HISS run on baddeleyite (zirconia), gold substitutional on zirconium, net spin 1 μB at charge -2 and 0 μB at charge -3, in a metastable form at charge -2 (remark: it has rearranged away from the named sites; such values missed their lab check) finished: reorganisation energy λ for q = -2, starting at the q = -3 equilibrium geometry = 1.89 eV, reorganisation energy λ for q = -3, starting at the q = -2 equilibrium geometry = 1.75 eV
r2SCAN ΔSCF on r2SCAN+rVV10 geometries run on hydroxylated monoclinic HfO2(-111), with 2.3 terminal OH and 2.3 bridging OH per nm², Zr atom (in C7H12NOZr; bonded to O, N and 5 C, and to 2 O of the surface) of the adsorbed product of the step O-Zr(C5H5)(NMe2)2* + H2O → O-Zr(C5H5)(NMe2)(OH)* + HNMe2 (earlier: ZrCp(NMe2)3 binds at O-H and loses NMe2 as HNMe2), coverage 0.76 per nm² (remark: its lab check passed, but had no case like this; its calibration, in a metal, may not carry over; the product may have lower forms; less sure for a transition metal in a compound) finished: EB(Zr 3d5/2) (adsorbate-free surface E_vac = 0, calibrated to one experimental line) = 186.34 eV
r2SCAN+rVV10 run on β-Si₃N₄(0001) with surface densities of 6.0 nm⁻² for OH and 6.0 nm⁻² for NH, band of the rock of CH3 bonded to Si (mixed with the antisymmetric Si-C stretch of CH3 bonded to Si; the 2nd highest in wavenumber of 3 such; 2 modes per cell) at the reacting site after the step O-H* + SiMe3(NMe2) → O-SiMe3* + HNMe2, 1.5 nm² cell (remark: such values missed their lab check in r2SCAN+rVV10; the product may have lower forms) finished: lowest harmonic frequency in the band = 760 cm^-1, highest harmonic normal-mode frequency within the band = 768 cm^-1
rev-vdW-DF2 run on elementary step ZrF₄(ads) + H(ads) → ZrF₃(ads) + HF(ads) on D023-ZrAl₃(110) (Al termination) (remark: this method puts whole depositions too far uphill) finished: energy of reaction with all species adsorbed separately = 2.61 eV
DFT (r2SCAN) run on antiferrodistortive strontium titanate, cadmium substitutional on titanium, net spin 1 μB at charge +1 and 0 μB at charge 0, in a metastable form at charge 0 (remark: one charge would lose its carrier to a band; depends on the cell's size; may include a distortion of the host itself; such energies were too low in their lab check) finished: vertical emission energy for recombination of a conduction band electron with the defect in charge state +1 = 1.30 eV, vertical hole photoionization energy of the defect in charge state +1 = 1.00 eV
transition-state theory with Eckart tunneling on PW6B95-D3(BJ)//ωB97X-D3(BJ) run on gas-phase protolysis Rh(C2H4)2Cp + CH3C(O)OH → Rh(CH3C(O)O)(C2H4)2 + CpH (remark: the same calculation in ωB97M-V missed its lab check on rates; part of the path wasn't followed, so the barrier may be higher) finished: log10 of the high-pressure-limit rate constant (cm³ molecule⁻¹ s⁻¹) at 100 °C = -30.9, log10 of the high-pressure-limit rate constant (cm³ molecule⁻¹ s⁻¹) at 200 °C = -27.8, log10 of the high-pressure-limit rate constant (cm³ molecule⁻¹ s⁻¹) at 300 °C = -25.7, log10 of the high-pressure-limit rate constant (cm³ molecule⁻¹ s⁻¹) at 400 °C = -24.1
DFT (r2SCAN) run on wurtzite AlN [P63mc], P on Al's site, net spin 1 μB at charge -1 and 0 μB at charge -2 (remark: one charge is never the lowest (negative U); such energies were too low in their lab check) finished: vertical optical ionization energy, electron to the conduction band, initial charge state -2 = 1.76 eV, vertical transition energy for radiative hole capture, initial charge state -2 = 3.14 eV
r2SCAN+rVV10 run on originally adsorbate-free Ge(100) with buckled dimer rows in p(2×2) order, with 3.1 I nm⁻² added by adsorption, 1.28 nm² cell (remark: this method missed its lab check on level shifts) finished: E_VBM − E_vac for the upper half of the slab = -5.52 eV, LUMO energy of the top half of the slab with respect to the vacuum level = -4.81 eV
r2SCAN+rVV10 run on O vacancy near the interface between amorphous Al₂O₃ and monolayer WSe₂, Al₂O₃ on top, 4.1 Å into the amorphous Al2O3 from interface 1, at a site bonded to 4 Al (remark: one site in one model; includes a wider rearrangement of the stack; not converged with the cell's size; an unsure charge correction; a lower structure may be missing; the same calculation in HSE06 missed its lab check) finished: U_eff (q = +1) = -0.88 eV
ωB97X-D3(BJ) run on formation of Rh(SiClF₂)Cl₂ from RhCl₃ and SiF₂ via gas-phase insertion (remark: a ground state's spin is unsure) finished: d(Rh-Cl) for the reacting bond of reactant 1 = 2.16 angstrom, first-reactant Mayer bond order for the Rh–Cl bond that undergoes reaction = 1.09, Rh Hirshfeld charge (first reactant) = 0.47 e
r2SCAN-D4/SMD//B3LYP-D4 with no outer waters run on aqueous conversion of [Ru(NH3)3(H2O)4]⁴⁺ (capped trigonal prismatic, singlet) to [Ru(NH3)3(H2O)3]⁴⁺ (octahedral, triplet), balanced by liquid water (remark: not checked against measurements) finished: standard Gibbs free energy change at 25 °C = -41.6 kJ mol⁻¹
rev-vdW-DF2 on r2SCAN+rVV10 geometries run on amorphous phase of LaAlO₃, reaction Al-O + H2S → Al-SH + H-O of one molecule with one Al-O bond, at one 1.72 Å bond picked as typical, with the attacked Al bonded to 4 O, and the leaving O to 1 Al and 2 La at angles of 127° and 127° to the bond (remark: the same calculation in r2SCAN+rVV10 missed its lab check on reaction energies; a learned potential made the glass; other bonds change too; the search is unsure in glasses with a metal; the molecule falls apart with no barrier; the attacked bond doesn't fully break; includes a lasting rearrangement of the glass) finished: reaction energy relative to the gas-phase molecule and the pristine glass (negative = exothermic) = 1.40 eV
DFT (LDA) run on rutile-phase TiO₂ containing 2 Ga and 1 Mo in place of Ti atoms per 16 formula units, lowest arrangement found, stress-free, space group Fmm2, the ideal rutile cell's axes a ≤ b, single domain at 0 K and fixed strain (remark: the same calculation in r2SCAN+rVV10 missed its lab check; functionals disagree on whether it's polar; the cell is polar, so this may be a frozen ferroelectric's response; undoped rutile TiO2 comes out much too soft) finished: lowest principal static dielectric constant = 154, middle eigenvalue of ε_static = 217, highest principal value of the static permittivity tensor = 680
r2SCAN on HSE06 geometries run on hexagonal lanthanum oxide, defect pair of a silicon substitutional on lanthanum and a zirconium substitutional on lanthanum, charge +1, spin 1/2, about Cs symmetry, nucleus: O with 1 Zr at 2.04 Å and 3 La at 2.42 to 2.47 Å, 2.04 Å from the atom with the most spin, mean of 2 alike (remark: this charge is never the stable one) finished: ¹⁷O quadrupolar coupling constant CQ = -0.54 MHz, site spin magnetisation (Voronoi-cell integration) = 0.060 electrons
DFT-PBEsol run on isolated W adatom on W(110) with 0.25 ML of Mo substituted into the surface layer (remark: not checked against measurements; the added element's arrangement is assumed) finished: lowest hopping diffusion barrier = 0.943 eV
r2SCAN+rVV10 run on Co on W's site beside O on Se's site in free-standing monolayer 2H-WSe₂ (remark: not checked against measurements) finished: binding energy of the complex (positive = bound) for neutral defects = 0.25 eV
PBEsol on HSE06 geometries run on α-alumina, defect pair of a magnesium substitutional on aluminum and a magnesium substitutional on aluminum, charge -1, spin 1/2, about C1 symmetry, nucleus: O with 4 Al at 1.85 to 1.99 Å, 2.62 Å from the atom with the most spin finished: a_iso(¹⁷O) = -0.18 MHz, uniaxial hyperfine constant b of the oxygen-17 nucleus (A∥ = a + 2b) = -4.51 MHz, ¹⁷O quadrupolar coupling constant CQ = 2.05 MHz, site spin magnetisation (Voronoi-cell integration) = 0.026 electrons
harmonic transition-state theory on rev-vdW-DF2 run on the reaction CH3CH2CH3* → CH3CHCH3* + H* on Al/Cu-terminated θ-CuAl2(101) (remark: this method missed its lab check on barriers) finished: log10 of the forward rate coefficient in s⁻¹ at 200 °C = -2.1, log10 of the forward rate coefficient in s⁻¹ at 300 °C = 0.3, log10 of the forward rate coefficient in s⁻¹ at 400 °C = 2.1, log10 of the reverse rate constant in s⁻¹ at 300 °C, per site at unit coverages = 2.2, log₁₀ of the surface reaction probability per collision from the gas phase at 300 °C = -12.4
r2SCAN with semicore states run on amorphous In-Ga oxide (In:Ga = 3:1), 18 Ga atoms, defect-free, quenched sample 6 (remark: such values missed their lab check; a learned potential made the glass) finished: average absolute nuclear quadrupole coupling constant C_Q of ⁷¹Ga across all sites = 16.4 MHz, mean absolute ⁷¹Ga quadrupolar coupling constant C_Q over the 10 sites coordinated by 4 O atoms = 17.1 MHz, mean absolute ⁷¹Ga quadrupolar coupling constant C_Q over the 6 sites coordinated by 5 O atoms = 16.4 MHz
DFT (r2SCAN) run on amorphous In-Ga-Zn oxide (In:Ga:Zn = 4:1:1), O atom (bonded to 4 In; 3.44 Å from the defect) at an O vacancy (charge 0; the missing O was bonded to 3 In and 2 Zn; nearest metals In at 1.5 Å, In at 2.3 Å, In at 2.4 Å, Zn at 2.4 Å and Zn at 2.5 Å) (remark: such values missed their lab check; a learned potential made the glass) finished: ¹⁷O quadrupolar coupling constant C_Q = 2.39 MHz, asymmetry parameter η of the electric field gradient tensor = 0.83
hybrid DFT (HSE06) run on V_Si defect in the near-interface region of SiO₂-on-Si₀.₇₅Ge₀.₂₅(110) with Si₀.₇₅Ge₀.₂₅ pseudomorphically strained to Si, 8.7 Å into the Si0.75Ge0.25 from interface 1, at a site bonded to 4 Si (remark: one site in one model; the defect moves or rebonds away from this site; its rebonding leaves an atom further out short of a bond; this method missed its lab check) finished: isotropic part of the 29Si hyperfine tensor at the atom with the largest spin, charge state -3 = -706.7 MHz
DFT (r2SCAN) run on H-containing As vacancy near the interface of Al₂O₃ on an Ga-terminated GaAs(001) surface, 1.7 Å into the GaAs from interface 1, the upper cation-terminated (001) face of GaAs against Al2O3 (remark: one site in one model; includes a wider rearrangement of the stack; the passivant doesn't stay bonded at the defect; its depth differs with its charge; not checked against measurements) finished: binding energy with respect to free atomic hydrogen for a Fermi level at the GaAs conduction-band edge (positive means favourable) = 2.95 eV
DFT (r2SCAN) run on amorphous oxide with a metal composition of In:Ga:Zn = 3:2:1, In atom (bonded to 5 O; to 6 O without the defect; 3.09 Å from the defect) at interstitial H (charge -1; as a hydroxyl; nearest metals Ga at 2.3 Å, Ga at 2.5 Å, In at 2.6 Å, In at 3.1 Å and In at 3.2 Å) (remark: not checked against measurements; a learned potential made the glass; metals trap two of the electrons, and in HSE06 such forms are almost never as stable as charge +1; includes a lasting rearrangement of the glass; without the cell's charged background, about 0.2 eV higher per unit of positive charge; with the core hole its sign may differ) finished: In 1s binding energy shift without final-state effects, relative to the In average in the defect-free film = 0.08 eV, initial-state In 1s core-level binding energy shift relative to the same atom in the defect-free structure = -0.14 eV
LC-ωPBE-D3(BJ)/SMD//B3LYP-D4 with no outer waters run on aqueous conversion of [Ce(CO3)(H2O)7]⁺ (capped square antiprismatic, doublet, ligand bound by 2 O) to [Ce(CO3)(H2O)6]⁺ (dodecahedral, doublet, ligand bound by 2 O), balanced by liquid water; ligand, in any protonation state: carbonate (remark: not checked against measurements) finished: standard Gibbs free energy change at 25 °C = -6.8 kJ mol⁻¹
ωB97X-D3(BJ) run on gas-phase oxidative addition Ru(acac)2(CO) + SiH2Cl2 → RuH(SiHCl2)(acac)2(CO), acac: acetylacetonate (remark: the bond is only partly broken in the product) finished: net atomic charge of Ru in the product from Hirshfeld population analysis = 0.42 e
RPBE//r2SCAN+rVV10 run on LiF (100) surface, ligand transfer F* + Hacac → acac* + HF, which hands acac to a top Li atom (originally bonded to 5 F), 1.18 nm² cell (remark: r2SCAN+rVV10 missed its lab check on barriers; a higher saddle may lie on the way; a lower path may exist; the barrier may be largely the molecule's release from another site; the saddle may be that of another motion) finished: activation energy from the adsorbed state = 1.62 eV, TS energy relative to separated reactants = 1.90 eV
hybrid DFT (HSE06) run on As vacancy near the Al₂O₃/In-terminated InAs(001) interface, 8.2 Å into the InAs from interface 2, the lower cation-terminated (001) face of InAs against Al2O3, at a site bonded to 4 In (remark: one site in one model; one charge is only metastable; includes a wider rearrangement of the stack; a charge may be bound only by the small cell; this method missed its lab check; includes rebonding) finished: ET,vert(-2→-3) − EV(InAs) = 1.50 eV, relaxation energy after the vertical transition from charge -2 to -3 = 0.23 eV, ET,vert(-3→-2) − EV(InAs) = 0.77 eV, relaxation energy after the vertical transition from charge -3 to -2 = 0.50 eV, configuration-coordinate difference ΔQ between the -2 and -3 charge states = 18.8 amu^½ Å
r2SCAN on HSE06 geometries run on hexagonal gallium nitride, defect pair of a lithium substitutional on gallium and a lithium interstitial, charge 0, spin 1/2, about Cs symmetry finished: summed spin population Σρ(Ga) = -0.03 electrons, summed spin population Σρ(Li) = 0.02 electrons, summed spin population Σρ(N) = 1.00 electrons
DFT (r2SCAN) run on ruthenium [Fm3̄m], S solute atom at an Ru lattice site, coherent TB on (111), (remark: this method missed its lab check; the reference site may not be converged; a lower structure may be missing) finished: Δγ per 1% of sites (dilute random solution estimate) = 13.7 mJ/m²
DFT (r2SCAN) run on a-Ga-Zn-O (cation ratio Ga:Zn = 1:1), O atom (bonded to 2 Ga and 1 Zn; 2.92 Å from the defect) at an O vacancy (charge 0; the missing O was bonded to 3 Ga; nearest metals Ga at 1.5 Å, Ga at 1.9 Å, Ga at 2.1 Å, Zn at 3.2 Å and Zn at 3.6 Å) (remark: not checked against measurements; a learned potential made the glass; includes a lasting rearrangement of the glass; with the core hole its sign may differ) finished: O 1s binding energy shift without final-state effects, relative to the O average in the defect-free film = 0.11 eV, initial-state O 1s core-level binding energy shift relative to the same atom in the defect-free structure = -0.34 eV
optB88-vdW//rev-vdW-DF2 run on cleavage of NH₃* into NH₂* and H* on the (111) face of iridium predosed with 2.5 Me-amd per square nanometre, 1.61 nm² cell, Me-amd: N,N'-dimethylacetamidinate (remark: not checked against measurements) finished: energy of reaction with all species adsorbed separately = 0.20 eV
LAK on r2SCAN geometries run on a-In-Ga-O (cation ratio In:Ga = 1:5), Ga atom (bonded to 4 O; 2.85 Å from the defect) at interstitial H (charge -1; as a hydroxyl; nearest metals Ga at 2.4 Å, Ga at 2.5 Å, Ga at 2.5 Å, Ga at 2.7 Å and Ga at 2.8 Å) (remark: such values missed their lab check; a learned potential made the glass; metals trap two of the electrons, and in HSE06 such forms are almost never as stable as charge +1) finished: ⁷¹Ga QCC (C_Q) = 12.7 MHz